First-principles data

rutile (titanium dioxide), fluorine on the oxygen site (F_O), charge 0, spin 1/2, about Cs symmetry, nucleus: O with 3 Ti at 1.90 to 2.04 Å, 2.04 Å from the atom with the most spin by PBEsol on HSE06 geometries => ¹⁷O isotropic hyperfine coupling constant 2.00 MHz, oxygen-17 anisotropic hyperfine constant b, defined by A∥ = a + 2b -1.11 MHz, spin density integrated over the atom's Voronoi cell 0.008 electrons
rutile polymorph of TiO2, (100) film strained 50% of the way to the lattice of WO2, space group Pnnm by DD-PBE0 on r2SCAN+rVV10 geometries (remark: not checked against measurements; its symmetry isn't settled) => calculated VBM–CBM gap 3.15 eV
Cl⁺ fragment ion production via e⁻ + TaF4Cl → TaF4 + Cl⁺ + 2e⁻ in the gas phase by r2SCAN-D4//ωB97X-D3(BJ) (remark: not checked against measurements) => 0 K thermochemical threshold energy 17.42 eV
In-Ga-Zn oxide (amorphous, 1:3:2 metal atomic ratio), Ga atom (bonded to 4 O; 3.33 Å from the defect) at interstitial H (charge +1; as a hydroxyl; nearest metals Ga at 2.3 Å, Zn at 2.4 Å, Zn at 2.7 Å, Zn at 2.7 Å and Ga at 3.2 Å) by r2SCAN (remark: such values missed their lab check; a learned potential made the glass; the sign means little, as η is near 1) => ⁷¹Ga quadrupolar coupling constant C_Q -16.4 MHz, asymmetry parameter of the nuclear quadrupole interaction 0.93